First-principles data

RPBE//rev-vdW-DF2 run on reaction Ni(Me-amd)2* → Ni(CH3NC(CH3)NCH2)(Me-amd)* + H* on Al/Ni-terminated NiAl(110) precovered with 2.4 Me-amd per nm², 1.64 nm² cell, Me-amd: N,N'-dimethylacetamidinate (remark: an adsorbed state may be short-lived; the reactant is unbound in this method, so this means little) finished: activation barrier from the adsorbed reactant = 1.42 eV
r²SCAN+rVV10//rev-vdW-DF2 run on dissociation of cyclo[CH2CH2CHCHCH]* into CpH* and H* on the Rh(100) surface (remark: not checked against measurements) finished: reaction energy (each species adsorbed separately) = -0.62 eV
B2GP-PLYP-D3(BJ)//ωB97X-D3(BJ) run on gas-phase dissociative electron attachment e⁻ + SbH2(NHtBu) → SbH2 + NHtBu⁻ (remark: not checked against measurements) finished: thermochemical threshold energy at 0 K = 1.62 eV
RPBE-D3//r²SCAN+rVV10 run on HBr on OH/H-terminated AlN(10-10), one OH per top Al and one H per top N, non-dissociative adsorption, θ = 1.08 nm⁻² (remark: not checked against measurements; the surface is metastable, as it has a lower form; at best metastable, as a reacted form is lower in r2SCAN+rVV10) finished: adsorption energy (negative if bound) = -0.24 eV
r²SCAN+rVV10 run on bare α-quartz SiO2(0001), dangling bonds closed as Si–O–Si bridges, etch step (*O)SiF3 + Cl2(g) → *OCl + SiClF3(g) (Cl2 breaking the last Si-O back bond; once the site has reacted with 3 HF), 1.44 nm² slab model finished: length of the new O-Cl bond in the product = 1.69 Å
RPBE//r²SCAN+rVV10 run on otherwise H-covered InN(0001), reaction InCH3(g) + NH2* → NH(InH(CH3))* (insertion in a surface bond) at a surface In atom, H on three top atoms in four, a neighbouring In bears H, 1.30 nm² cell (remark: not checked against measurements; the surface rearranged as it relaxed) finished: adsorption energy before reaction (negative if bound) = -1.69 eV, reaction energy (from the separated reactants to the product) = -0.14 eV
r²SCAN molecular dynamics run on free sheet of graphene, one impact of a neutral 50 eV Ar atom, incident along the normal, aimed at a point 0.1 Å from the middle of the widest gap between the top atoms, on a line that passes 1.32 Å from C at the top and 1.36 Å from C at the top, slab at 0 K (remark: not checked against measurements; one trajectory, not a mean) finished: number of the slab's bonds left broken = 0.00
r²SCAN+rVV10//rev-vdW-DF2 run on CHCHC* → CHC* + CH* on Ir(211) precovered with 5.5 O atoms/nm², lateral cell area: 1.09 nm² (remark: the same calculation in rev-vdW-DF2 missed its lab check on clean surfaces' barriers) finished: activation barrier from the adsorbed reactant = 1.42 eV, reverse activation barrier from the separately adsorbed products = 1.67 eV, energy of the transition state less that on the clean surface, both relative to the gas = 0.79 eV
HSE06 ΔSCF on r²SCAN+rVV10 geometries run on hydroxylated bixbyite In2O3(111) surface with 3.4 bridging OH groups per nm², surface In atom (bonded to 5 O, and to N of the adsorbate; 1.1 Å below the adsorbate-free surface's top heavy atom) beside the adsorbed product of the step O-Sn(NMe2)3* + H2O → O-Sn(NMe2)2(OH)* + HNMe2 (earlier: Sn(NMe2)4 binds at O-H and loses NMe2 as HNMe2), adsorbed at a surface density of 0.56 × 10¹⁴ per cm² (remark: its lab check passed, but had no case like this; the product may have lower forms) finished: core-level In 3d5/2 binding-energy shift (relative to the substrate's own line) = 0.10 eV
B3LYP-D4/C-PCM with 12 explicit outer waters run on aqueous [AsO2(C2O4)]³⁻, trigonal pyramidal, singlet, ligand bound by 1 carboxyl O; ligand, in any protonation state: oxalate finished: mean bond length from As to the ligand's carboxyl O = 2.113 Å, mean bond length from As to oxo = 1.731 Å, number of hydrogen bonds donated to the outer waters = 0.00, number of hydrogen bonds accepted from the outer waters = 11
optB88-vdW//rev-vdW-DF2 run on Ni(CH2CHCH2)2 adsorbate on delta-Ni2Si(100) indexed with b < a < c, Ni termination, precovered with Si at 13.4 nm⁻², lateral cell area: 1.05 nm² (remark: the same calculation in rev-vdW-DF2 missed its lab check on clean surfaces; the surface itself rearranges) finished: adsorption energy (negative if bound) = -2.85 eV
RPBE ΔSCF on r²SCAN+rVV10 geometries run on bare Pt(111), N atom (bonded to 2 H and C) of intact adsorbed aniline, coverage 0.94 per nm² (remark: its lab check passed, but had no case like this) finished: core-level N 1s binding energy (from the Fermi level, calibrated to one measured line) = 399.30 eV
HISS run on O vacancy with 2 N in place of 2 O beside it near the interface of amorphous Al2O3 on β-Ga2O3(-201), 1.1 Å on the β-Ga2O3 side of interface 1 (remark: one site in one model; a metastable level in HSE06; involves a charge at which two N have bonded as N2 or its anion; the defect moves or rebonds away from this site; includes a wider rearrangement of the stack; a broken-symmetry spin state; the same calculation in HSE06 missed its lab check) finished: transition level above valence band of β-Ga2O3 (+3/+2) = 2.09 eV
CCSD(T)//ωB97X-D3(BJ) run on homogeneous gas reaction in which GaH2(CH3) and SiH4 swap ligands to yield GaH3 and SiH3CH3 (remark: not checked against measurements; its basis overbinds saddles with such heavy atoms, so the barrier is probably too low) finished: activation enthalpy at 298 K (from separated reactants, singlet path) = 109.7 kJ/mol
transition-state theory on RPBE with r²SCAN+rVV10's prefactor run on single H adatom on bare W-terminated WC(0001) (remark: the same calculation in r2SCAN+rVV10 missed its lab check on barriers) finished: rate per path of hopping in the easiest direction (25 °C) = 3.5e+07 s⁻¹, rate per path of hopping in the easiest direction (100 °C) = 4.9e+08 s⁻¹, rate per path of hopping in the easiest direction (250 °C) = 1e+10 s⁻¹, rate per path of hopping in the easiest direction (400 °C) = 5.6e+10 s⁻¹
G₀W₀@r²SCAN + r²SCAN relaxation energies run on cubic ordered ZnSe0.25S0.75 (space group P-43m), Si_i defect, chemically ordered alloy (remark: a lower state may be missing; a charge may not be stable; the host's gap may be too narrow; not converged with the cell's size; not checked against measurements) finished: transition level above valence band (+2/+1) = 1.68 eV, transition level above valence band (+1/0) = 1.70 eV, transition level above valence band (0/-1) = 3.09 eV, transition level above valence band (-1/-2) = 3.11 eV
HSE06 on r²SCAN geometries run on amorphous Ga-Zn-O with Ga:Zn = 5:1, O atom (bonded to 3 Ga; 2.63 Å from the defect) at interstitial H (charge +1; as a hydroxyl; nearest metals Ga at 2.4 Å, Ga at 2.4 Å, Ga at 2.8 Å, Ga at 3.0 Å and Ga at 3.1 Å) (remark: such values missed their lab check; a learned potential made the glass) finished: quadrupole coupling C_Q of ¹⁷O = 2.62 MHz
r²SCAN+rVV10 run on Mo(110) (clean), band of the Mo-C stretch of CH3 bonded to In and Mo (one mode per cell) at the reacting site after the step InMe3 → InMe2* + Me*, A_cell = 1.1 nm² (remark: the product may have lower forms) finished: mean length of the stretching bonds = 2.236 Å, Cartesian force constant between the bond's two atoms (along the bond) = 5.5 eV/Å², share of the named motion in the band = 77 %
rev-vdW-DF2//r²SCAN+rVV10 run on fluorinated monoclinic HfO2(-111), with 18.3 F per nm², reaction Hf* + 4 F* + NH3(g) → Hf vacancy + HfF3(NH2)(g) + HF(g) at a top Hf atom (originally bonded to 6 F; already out on the surface, 6.3 Å from its lattice site), in a rebuilt form of the surface, 1.31 nm² cell (remark: r2SCAN+rVV10 missed its lab check on which materials etch; the surface has many rebuilt forms, and lower ones may exist; the surface is metastable, as it has a lower form) finished: overall reaction energy per atom removed = 3.16 eV
PBE0-D3(BJ)//ωB97X-D3(BJ) run on the gas-phase silylation ReCl5 + Si2H6 → Re(SiH3)Cl4 + SiH3Cl (remark: not checked against measurements; strong spin-orbit coupling is left out) finished: reaction enthalpy at 298 K = -55.5 kJ/mol
binary-encounter-Bethe (BEB) theory on G0W0 levels//ωB97X-D3(BJ) run on gaseous Sc(vinyl)3, name: trivinylscandium (remark: not checked against measurements) finished: total electron-impact ionization cross section at 70 eV = 20.2 Å², total electron-impact ionization cross section at 100 eV = 19.4 Å², total electron-impact ionization cross section at 200 eV = 15.2 Å², total electron-impact ionization cross section at 500 eV = 8.80 Å², total electron-impact ionization cross section at 1000 eV = 5.32 Å²
ωB97X-D3(BJ) run on gaseous YPhCl2, name: dichloro(phenyl)yttrium finished: Y-C distance (center to ligand) = 2.270 Å, Y-Cl distance (center to ligand) = 2.453 Å, C-Y-Cl angle = 118 degrees, Cl-Y-Cl angle = 124 degrees
LAK on r²SCAN geometries run on amorphous In-Ga-O with In:Ga = 1:1, In atom (bonded to 5 O at 2.08 to 2.20 Å), quenched, defect-free, sample ID 6 (remark: such values missed their lab check, which had only other elements; a learned potential made the glass) finished: quadrupole coupling C_Q of ¹¹⁵In = -125 MHz
PBEsol + non-self-consistent spin-orbit coupling on rescaled r²SCAN geometries run on tetragonal Al3Hf (space group I4/mmm), freestanding (001) thin film (t = 2.88 nm), D022-ordered, 13-monolayer slab, Al termination at both surfaces, T = 300 K, current parallel to [110] (remark: not checked against measurements) finished: ballistic conductance per width (Fermi level shifted by -0.2 eV) = 14.2 G₀/nm, ballistic conductance per width (Fermi level shifted by -0.1 eV) = 14.1 G₀/nm, ballistic conductance per width (Fermi level shifted by +0.1 eV) = 13.8 G₀/nm, ballistic conductance per width (Fermi level shifted by +0.2 eV) = 13.3 G₀/nm
r²SCAN ΔSCF on r²SCAN+rVV10 geometries run on bare GaN (10-10) substrate, C atom (bonded to H and 2 C; one of 4 alike) of intact adsorbed MgCp2, adsorbed at a surface density of 1.01 × 10¹⁴ per cm² (remark: not checked against measurements; partly dissociated, with a bond stretched by over 18%) finished: core-level C 1s binding-energy shift (relative to C bonded to H, 2 C and Mg in gaseous MgCp2) = -0.51 eV, initial-state part of the C 1s shift (relative to C bonded to H, 2 C and Mg in gaseous MgCp2) = 1.08 eV, final-state (screening) part of the C 1s shift (relative to C bonded to H, 2 C and Mg in gaseous MgCp2) = -1.59 eV
transition-state theory with Eckart tunneling on ωB97M-V//ωB97X-D3(BJ) run on Rh(hfac)(CO)2 + CH3CH2I → Rh(C2H5)(hfac)I(CO)2 (gas phase, oxidative addition), hfac: hexafluoroacetylacetonate (remark: this method missed its lab check on rates; may be far slower at low pressure; backside and radical paths weren't searched) finished: log10 of the rate constant in cm³ molecule⁻¹ s⁻¹ (100 °C, high-pressure limit) = -34.6, log10 of the rate constant in cm³ molecule⁻¹ s⁻¹ (200 °C, high-pressure limit) = -30.5, log10 of the rate constant in cm³ molecule⁻¹ s⁻¹ (300 °C, high-pressure limit) = -27.8, log10 of the rate constant in cm³ molecule⁻¹ s⁻¹ (400 °C, high-pressure limit) = -25.9
r²SCAN+rVV10 run on GeSe2 in non-crystalline form, reaction Ge-Se + H2O → Ge-OH + H-Se of one molecule with one Ge-Se bond, before reaction, molecule adjacent to a single bond of length 2.34 Å selected for low TS energy, target Ge bound to 4 Se, departing Se bound to 2 Ge with a bond angle of 103° (remark: a learned potential made the glass) finished: distance from the attacked Ge to the leaving Se = 2.35 Å, distance from the attacked Ge to the molecule's O = 2.84 Å, distance from the molecule's O to the transferred H = 0.98 Å, distance from the leaving Se to the transferred H = 3.68 Å
r²SCAN on r²SCAN+rVV10 geometries run on W(110) (clean surface), surface W atom (bonded to 10 W, and to C of the adsorbate; level with the adsorbate-free surface's top heavy atom) beside intact adsorbed C2H4, adsorbed at a surface density of 0.88 × 10¹⁴ per cm² finished: Bader charge of W (ground state) = 0.16 e, Bader charge of W (with the core hole, counting its charge) = -0.42 e
HSE06 ΔSCF on r²SCAN+rVV10 geometries run on (OH + H)/Si(100)-(2×1) (one pair per dimer, all OH on one side of the row), C atom (in a molecule with no bond to the surface; bonded to 3 H and O) of intact adsorbed SiMe3(OMe), adsorbed at a surface density of 0.85 × 10¹⁴ per cm² (remark: not checked against measurements; the surface is metastable, as it has a lower form) finished: core-level C 1s binding-energy shift (relative to C bonded to 3 H and O in gaseous SiMe3(OMe)) = -0.28 eV
hybrid DFT (HSE06) run on HfO2/SiO2 gate stack on Si0.75Ge0.25(001) biaxially strained to Si, Si atom (bonded to 1 O at 1.67 Å, 1 C at 1.86 Å, 1 Si at 2.32 Å and 1 Ge at 2.33 Å; bonded to the added C; 0.7 Å into the Si0.75Ge0.25 from the Si0.75Ge0.25/SiO2 interface at the channel's upper face) at a Si dangling bond (backed by one Ge, one O and one Si) with added CH3 (charge 0; 0.2 Å into the amorphous SiO2 from the Si0.75Ge0.25/SiO2 interface at the channel's upper face) in a stack (remark: one small model of the interface; the alloy is an ordered stand-in) finished: intrinsic-atomic-orbital (IAO) charge of Si (ground state) = 0.87 e
DFT (r2SCAN) run on cubic IrAl (space group Pm-3m), Sn diffusion via vacancies, from substitutional Sn on the Ir sublattice plus an Ir vacancy, the most stable pair having Sn on an Al site finished: Bader charge of Sn (in the lowest state) = 0.70 e, magnetic moment of Sn (in the lowest state) = 0 μB, relaxation volume (in the lowest state) = 4.2 Å³, shortest Sn-Ir distance (in the lowest state) = 2.60 Å, shortest Sn-Al distance (in the lowest state) = 2.77 Å
DFT (r2SCAN) run on ZrSiO4 (space group I41/amd), F on O's site next to P on Si's site, charge 0, atom: F with 2 Zr at 2.08 to 2.22 Å and 2 O at 2.41 to 2.47 Å, part of the defect finished: Bader charge of F (ground state) = -0.76 e